{"formula": "aluminum nitride (AlN)", "case": "Ge–vacancy complex (Ge_Al–V_N), charge -3, spin 1/2, about Cs symmetry, nucleus: Al with 3 N at 1.90 to 1.93 Å and 1 Ge at 2.34 Å, 2.34 Å from the atom with the most spin, mean of 2 alike", "xc": "HSE06", "quadrupole coupling eQVzz/h of ²⁷Al [MHz]": -5.24, "field-gradient asymmetry η": 0.83, "net spin on the atom (in its Voronoi cell) [electrons]": 0.109, "net s spin on the atom (in its PAW sphere) [electrons]": 0.011, "net p spin on the atom (in its PAW sphere) [electrons]": 0.020, "net d spin on the atom (in its PAW sphere) [electrons]": 0.006}
{"formula": "α-Al2O3", "sg": "R-3c", "case": "Ge–Zn complex (Ge_Al–Zn_Al), charge -1, spin 1/2, about C3 symmetry, nucleus: Al with 6 O at 1.83 to 2.00 Å, 3.46 Å from the atom with the most spin, mean of 3 alike", "xc": "HSE06", "remark": "this charge is never the stable one", "quadrupole coupling eQVzz/h of ²⁷Al [MHz]": 2.28, "field-gradient asymmetry η": 0.56, "net spin on the atom (in its Voronoi cell) [electrons]": 0.003, "net s spin on the atom (in its PAW sphere) [electrons]": 0.001, "net p spin on the atom (in its PAW sphere) [electrons]": 0.001, "net d spin on the atom (in its PAW sphere) [electrons]": 0.001}